DFT results

| Crystal | Functional | Segregation energy per defect [eV] | Boundary energy [J/m²] | Excess volume [Å] |
|---|---|---|---|---|
| Σ17(530) grain boundary in Cu with C in hole 2 and O in hole 3 and C for its roomy atom | PET-MAD (a learned potential) | -0.969 | -0.345 | 0.898 |
| a Σ13(134) grain boundary in Mo with O in hole 2 | PET-MAD (a learned potential) | -2.53 | 0.14 | 0.356 |